Simulation summary

| compound | space group | theory | result |
|---|---|---|---|
| BaIn₄Pd₂ | Pnma | r²SCAN | main component V_zz of the EFG tensor at Ba 3.12 ×10²¹ V/m²; EFG asymmetry parameter η at the Ba site 0.13; Ba NQCC (absolute value) 17.8 MHz; highest Ba NQR frequency 8.92 MHz |
| BaCoO₅Te | C2/c | r²SCAN+U | splitting between the top valence band and the next same-spin band 0.00 eV |
| C₅H₆OS | P2₁2₁2₁ | r²SCAN+rVV10 shifted to the HSE06 gap | n_a(589 nm) 1.80; n (E ∥ b, λ = 589 nm) 1.72; index of refraction along c at a wavelength of 589 nm 1.89 |
| As₂Sr₄Te | Fd3̄m | HSE06 | theoretical E_g 1.87 eV |
| AlNi₄Sc₅ | P4/mmm | r²SCAN | optical absorption per unit volume of a small spherical particle in water between 400 and 700 nm 18 μm²/μm³; optical absorption per unit volume of a small spherical particle in water between 700 and 1350 nm 9.5 μm²/μm³ |
| Na₅NbO₅ | C2/c | r²SCAN | electron mass parallel to the b-axis 0.52 m0; effective electron mass at 10° to the ab-plane normal 0.60 m0; m_e* at 10° from a 0.63 m0 |
| Bi₂₄O₄₁V₂ | P222 | r²SCAN | average electron effective mass 0.79 m0 |
| AsBrRa₂ | R3̄m | r²SCAN+rVV10 | main component V_zz of the EFG tensor at Ra 11.4 ×10²¹ V/m²; EFG asymmetry parameter η at the Ra site 0.00; main component V_zz of the EFG tensor at As 2.70 ×10²¹ V/m²; EFG asymmetry parameter η at the As site 0.00; As NQCC (absolute value) 20.3 MHz; highest As NQR frequency 10.2 MHz |
| TlSn(SO4)2 | R-3 | r²SCAN | splitting between the top valence band and the next same-spin band 2.21 eV |
| Na₂P₃ | Fmmm | r²SCAN+SOC | valence-band spin splitting Δ_v 0.00 meV; valence-band spin-splitting strength α_v 0.00 eV Å; conduction-band spin splitting 0.00 meV; coefficient α of the linear-in-k spin splitting in the conduction band 0.00 eV Å |
| Ba3CrN4 | Pnma | r²SCAN | bulk elastic modulus 77 GPa |
| CrO₆PuTl | P3̄1c | r²SCAN+U | ⟨V_Bader⟩(Tl) 15.8 Å^3; ⟨V_Bader⟩(Cr) 7.5 Å^3; ⟨V_Bader⟩(Pu) 14.1 Å^3; ⟨V_Bader⟩(O) 12.9 Å^3 |
| PPtS₂Y₄ | P2/m | r²SCAN | resistivity–mean free path product along the worst axis 33.0 ×10⁻¹⁶ Ω m² |
| CLi₂O₇PSb | P2₁/m | r²SCAN shifted to the HSE06 gap | refractive index at 589 nm for light polarized at 23° to a 1.69; n (E ∥ b, λ = 589 nm) 1.71; n at 589 nm along the indicatrix axis 29° from the crystallographic c axis 1.76 |
| Ba₈IrRh₂ | C2/m | r²SCAN+rVV10 | on-site magnetic moment m_Ir 0.08 μB |
| C₁₃H₁₇N₃O₄ | P1̄ | r²SCAN+rVV10 | NN H–N separation 1.06 angstrom; NN C–H separation 1.08 angstrom; NN C–O separation 1.22 angstrom; closest C–C contact distance 1.34 angstrom; NN C–N separation 1.38 angstrom |
| AuGe₁₃PSi₁₇ | Pm | r²SCAN | C46 -3.2 GPa |
| Te₄Ti₃ | P6₃/m | r²SCAN+rVV10 | net spin moment 0.07 μB per atom |
| ThNi2P2 | P4/nmm | r²SCAN | ω_p 3.20 eV; rms Fermi velocity ⟨v_F²⟩^(1/2) 3.69 ×10⁵ m/s; product of electrical resistivity ρ and carrier mean free path λ 20.6 ×10⁻¹⁶ Ω m²; minimum plasma frequency 2.61 eV; largest principal value of ω_p 3.46 eV; ρλ along the most favorable axis 16.7 ×10⁻¹⁶ Ω m² |
| BaPd4Bi12 | Im-3 | r²SCAN+rVV10 | per-atom electron population of the occupied Ba(5p) states 6.0; E_F-referenced center of mass of the occupied Ba 5p partial DOS -14.45 eV; per-atom electron population of the occupied Pd(4d) states 9.3; E_F-referenced center of mass of the occupied Pd 4d partial DOS -3.48 eV; per-atom electron population of the occupied Bi(6s) states 1.9; E_F-referenced center of mass of the occupied Bi 6s partial DOS -11.03 eV |
| Cu₃Sc | R3̄m | r²SCAN | Re ε_r at 633 nm wavelength -7.4; imaginary part of the dielectric function at 633 nm 13 |
| SeTi₃ | I4̄ | r²SCAN | volume 16.2 Å3/atom |
| La₂RhSi | P2₁/m | r²SCAN | color coordinate L* 74; CIELAB a* (+ red, − green) 2; color parameter b* -1; CIELAB chroma C* 2 |
| N₂Po₃Sr₆ | I4/mmm | r²SCAN+rVV10 | formation enthalpy -1.31 eV/atom |